First-principles data

Compound & Space group & Theory & Remark & E − E(P$\bar{6}$2m order, 50% unlike pairs) [meV/atom] \\
\hline
Ge1 Sb2 Zr6 & P$\bar{6}$2c & LDA & doubtful: it includes the strain energy of another functional's geometry & 83.18 \\